DFT results

Bi2Sb2STe5 (space group P2/m, monoclinic), (001) in-plane biaxial strain of +1.5%, no out-of-plane cell relaxation
functional: rev-vdW-DF2
strain energy: 3.828 meV atom⁻¹
average in-plane stress (tensile positive): 1.238 GPa